First-principles data

Crystal	Space group	System	Method	Result
trigonal W2MoGeC4	P3m1	+0.5% (11-20) biaxial strain	PBEsol	N(E) within ~0.2 eV of EF 0.494 states/eV per atom; elastic strain energy 0.622 meV/atom; average in-plane stress (tensile positive) 1.698 GPa
trigonal Sc3C2	P-3m1	-	HISS	calculated energy gap 0.0 eV